Simulation summary

Q: What does transition-state theory on HSE06-D3(BJ)//r²SCAN+rVV10 with a CCSD(T) cluster correction give for the etch step (*O)3Si(OH) + HF(g) → (*O)2SiF(OH) + *OH (HF breaking the Si-O back bond) on amorphous SiO2 with a surface concentration of 1.4 free –OH sites/nm² (Si site, reactant r(Si-O) = 1.62, 1.63, 1.65, 1.66 Å, rupture of the 1.66 Å bond, A_cell = 1.45 nm²) (remark: r2SCAN+rVV10 missed its lab check on barriers; one patch of a glass that a learned potential made; one site of one small amorphous model; the surface is metastable, as it has a lower form)?
A: The log₁₀ of the surface reaction rate constant k (s⁻¹) from the adsorbed state at 25 °C is -3.2, the log₁₀ of the surface reaction rate constant k (s⁻¹) from the adsorbed state at 250 °C is 3.2 and the log₁₀ of the surface reaction rate constant k (s⁻¹) from the adsorbed state at 600 °C is 6.6.